- amorphous InGaZnO4 with a low mass density of 4.75 g cm⁻³, O atom (bonded to 3 In and 1 Zn at 2.09 to 2.23 Å), non-defective cell, melt-quench realization 5: r²SCAN with semicore states (remark: such values missed their lab check; a learned potential made the glass; the sign means little, as η is near 1) ¹⁷O C_Q 1.89 MHz
- amorphous In-Zn oxide (In:Zn = 1:5), O atom (bonded to 4 Zn at 1.89 to 2.02 Å), defect-free, quenched sample 2: LAK on r²SCAN geometries (remark: such values missed their lab check; a learned potential made the glass) ¹⁷O C_Q -1.42 MHz
- amorphous In-Ga-Zn-O (In:Ga:Zn = 1:3:2), O atom (bonded to 3 Ga and 1 Zn; 3.05 Å from the defect) at an O vacancy (charge +2; the missing O was bonded to 2 In, 1 Ga and 1 Zn; nearest metals In at 2.1 Å, Ga at 2.2 Å, Zn at 2.5 Å, Zn at 3.6 Å and In at 3.6 Å): LAK on r²SCAN geometries (remark: such values missed their lab check; a learned potential made the glass) ¹⁷O C_Q -3.67 MHz
- amorphous In-Ga-Zn-O (In:Ga:Zn = 4:2:3), O atom (bonded to 2 In, 1 Ga and 1 Zn at 1.93 to 2.18 Å), non-defective cell, melt-quench realization 6: LAK on r²SCAN geometries (remark: such values missed their lab check; a learned potential made the glass) ¹⁷O C_Q 3.06 MHz
- amorphous In-Ga-Zn-O (In:Ga:Zn = 1:3:6), O atom (bonded to 1 In and 2 Ga at 1.82 to 2.13 Å), non-defective cell, melt-quench realization 4: LAK on r²SCAN geometries (remark: such values missed their lab check; a learned potential made the glass) ¹⁷O C_Q 4.46 MHz
- amorphous oxide of In and Zn in the atomic ratio 5:1, O atom (bonded to 3 In; 3.08 Å from the defect) at interstitial H (charge -1; as H on metal; nearest metals In at 1.9 Å, In at 2.3 Å, Zn at 2.6 Å, Zn at 2.9 Å and In at 3.2 Å): LAK on r²SCAN geometries (remark: such values missed their lab check; a learned potential made the glass; usually not the lowest form at this charge) ¹⁷O C_Q 4.21 MHz
- amorphous In-Ga-Zn oxide (In:Ga:Zn = 10:1:1), O atom (bonded to 3 In at 2.02 to 2.18 Å), defect-free, quenched sample 3: DFT (r2SCAN) (remark: such values missed their lab check; a learned potential made the glass) ¹⁷O C_Q 5.46 MHz, electric field gradient asymmetry parameter 0.42
- amorphous oxide of In and Zn in the atomic ratio 2:1, O atom (bonded to 3 In and 1 Zn at 1.93 to 2.30 Å), non-defective cell, melt-quench realization 2: DFT (r2SCAN) (remark: such values missed their lab check; a learned potential made the glass) ¹⁷O C_Q -2.20 MHz, electric field gradient asymmetry parameter 0.12
- amorphous oxide of In and Ga in the atomic ratio 3:1, O atom (bonded to 4 In; 3.86 Å from the defect) at an O vacancy holding one H (charge -1; as H on metal; the missing O was bonded to 1 In and 2 Ga; nearest metals Ga at 1.8 Å, In at 2.0 Å, Ga at 2.7 Å, Ga at 3.0 Å and Ga at 3.5 Å): HSE06 on r²SCAN geometries (remark: such values missed their lab check; a learned potential made the glass; it may ionize in a larger cell; metals trap two of the electrons, and in HSE06 such forms are almost never as stable as charge +1; the sign means little, as η is near 1) ¹⁷O C_Q 1.23 MHz
- amorphous In-Ga-Zn oxide (In:Ga:Zn = 1:1:2), O atom (bonded to 2 In and 2 Zn at 1.95 to 2.27 Å), defect-free, quenched sample 4: LAK on r²SCAN geometries (remark: such values missed their lab check; a learned potential made the glass) ¹⁷O C_Q 2.39 MHz
- amorphous Ga-Zn oxide (Ga:Zn = 1:2), O atom (neighbours Ga at 1.86 Å (which has 4 O), Ga at 1.91 Å (4 O), Zn at 2.05 Å (4 O), Zn at 2.05 Å (4 O); 3.43 Å from the defect) at an O vacancy (charge +2; the missing O was bonded to 1 Ga and 2 Zn; nearest metals Zn at 2.5 Å, Zn at 2.5 Å, Ga at 2.9 Å, Ga at 3.1 Å and Ga at 3.4 Å): HSE06 on r²SCAN geometries (remark: such values missed their lab check; a learned potential made the glass; includes a lasting rearrangement of the glass) ¹⁷O C_Q -2.70 MHz, electric field gradient asymmetry parameter 0.30
- amorphous In-Ga-Zn-O (In:Ga:Zn = 2:3:1), O atom (bonded to 2 Ga and 1 Zn; 3.73 Å from the defect) at interstitial H (charge +1; as a hydroxyl; nearest metals Ga at 2.4 Å, Ga at 2.7 Å, In at 2.7 Å, Zn at 2.8 Å and Ga at 2.9 Å): DFT (r2SCAN) (remark: such values missed their lab check; a learned potential made the glass) ¹⁷O C_Q 5.01 MHz, electric field gradient asymmetry parameter 0.54
- amorphous Ga2O3, O atom (bonded to 4 Ga at 1.94 to 2.06 Å), defect-free, quenched sample 2: r²SCAN with semicore states (remark: such values missed their lab check; a learned potential made the glass) ¹⁷O C_Q -1.97 MHz
- amorphous In-Ga-Zn oxide (In:Ga:Zn = 5:1:6), O atom (bonded to 3 In and 1 Zn; 3.74 Å from the defect) at an O vacancy holding one H (charge +1; as H on metal; the missing O was bonded to 3 In; nearest metals In at 2.1 Å, In at 2.3 Å, In at 2.6 Å, In at 2.9 Å and In at 3.3 Å): DFT (r2SCAN) (remark: such values missed their lab check; a learned potential made the glass; the sign means little, as η is near 1) ¹⁷O C_Q 1.99 MHz, electric field gradient asymmetry parameter 0.98
- amorphous-phase In2O3, O atom (bonded to 3 In; to 4 In without the defect; 2.95 Å from the defect) at interstitial H (charge -1; as H on metal; nearest metals In at 1.9 Å, In at 2.0 Å, In at 2.8 Å, In at 2.8 Å and In at 3.1 Å): HSE06 on r²SCAN geometries (remark: such values missed their lab check; a learned potential made the glass; usually not the lowest form at this charge; includes a lasting rearrangement of the glass) ¹⁷O C_Q 3.71 MHz
- amorphous In-Ga-Zn-O (In:Ga:Zn = 1:2:1), O atom (bonded to 2 Ga and 1 Zn; to 3 Ga and 1 Zn without the defect; 1.68 Å from the defect) at an O vacancy holding two H (charge +2; as one H on metal and a hydroxyl; the missing O was bonded to 2 In, 1 Ga and 1 Zn; nearest metals Zn at 2.0 Å, Ga at 2.1 Å, In at 2.5 Å, In at 2.9 Å and Ga at 3.2 Å): HSE06 on r²SCAN geometries (remark: such values missed their lab check; a learned potential made the glass) ¹⁷O C_Q 6.03 MHz